CsCl-type IrAl, iron incorporated on the aluminum sublattice (Fe$_\text{Al}$), 1 out of 16 | MACE-MPA-0 (machine-learned potential) | energy of substitution: 1.91 eV